Calculated properties

When La₂CuAgAs₂O₂ in P4̄m2, no. 115 is calculated with r2SCAN meta-GGA, the plasma frequency is 2.97 eV, the rms Fermi velocity is 3.65 ×10⁵ m/s, the resistivity times mean free path is 21.4 ×10⁻¹⁶ Ω m², the lowest plasma frequency is 1.10 eV, the highest plasma frequency is 3.55 eV and the resistivity times mean free path along best axis is 15.1 ×10⁻¹⁶ Ω m².
When LaY₃ in P6₃/mmc, no. 194 is calculated with r2SCAN meta-GGA, the interband ε2 (0.5 eV) is 38, the interband ε2 (0.75 eV) is 42, the interband ε2 (1 eV) is 39, the interband ε2 (1.25 eV) is 26, the interband ε2 (1.5 eV) is 22 and the interband ε2 (2 eV) is 19.
We ran r²SCAN+U on CoU2O6 in P321 and found that its shear modulus is 57.5 GPa, its Young's modulus is 153 GPa, its Poisson ratio is 0.33, its density is 8.65 g/cm³, its hydrostatic bulk modulus is 151 GPa and its universal anisotropy index is 0.63.
When La3Ga2CrO9 in P-3m1 is calculated with r²SCAN+U, the mean Bader basin volume (La) is 17.6 Å³, the mean Bader basin volume (Ga) is 6.2 Å³, the mean Bader basin volume (Cr) is 7.0 Å³ and the mean Bader basin volume (O) is 11.4 Å³.
We ran r2SCAN meta-GGA on Fe₂CoGaN in P4/mmm, no. 123 and found that its resistivity times mean free path along worst axis is 22.8 ×10⁻¹⁶ Ω m² and its spin polarisation of current is 20 %.
We ran r2SCAN meta-GGA on Ca₃Pt₂Al₂ in Pbcm, no. 57 and found that its resistivity times mean free path along worst axis is 66.5 ×10⁻¹⁶ Ω m².
We ran r²SCAN+rVV10 on Y₆RuTe₂ in P6̄2m, no. 189 and found that its mean Bader charge (Y) is 1.19 e, its mean Bader charge (Ru) is -3.44 e and its mean Bader charge (Te) is -1.85 e.
We ran r2SCAN meta-GGA on CaLa₃Si₈ in P4̄m2, no. 115 and found that its electrons per atom (filled shells, La 5d) is 2.3, its band centre from the Fermi level (filled shells, La 5d) is -2.84 eV, its electrons per atom (filled shells, La 4f) is 0.2, its band centre from the Fermi level (filled shells, La 4f) is -1.64 eV, its electrons per atom (filled shells, Si 3p) is 2.9 and its band centre from the Fermi level (filled shells, Si 3p) is -3.82 eV.
We ran r2SCAN meta-GGA on Ba₃Pd₂Ga₉ in Immm, no. 71 and found that its width of hyperbolic range is 0.00 eV and its mean interband ε2 from 800 to 2500 nm is 33.
We ran r2SCAN meta-GGA on HfZrMoPt in P4mm, no. 99 and found that its electrons per atom (filled shells, Pt 5d) is 8.9 and its band centre from the Fermi level (filled shells, Pt 5d) is -4.00 eV.
When Nb₃C₂ in Fddd, no. 70 is calculated with r2SCAN meta-GGA, the mean interband ε2 from 800 to 2500 nm is 35.
We ran HSE06 hybrid DFT on K2Co2PdO6 in C2/m and found that its calculated band gap is 3.49 eV.